Simulation summary

DFT-PBEsol gives TiVO4 in P21/m an average distance from V to its 5 nearest neighbors of 1.851 Å.

DFT-PBEsol gives HfTiV2O8 in Cm an average distance from V to its 5 nearest neighbors of 1.902 Å.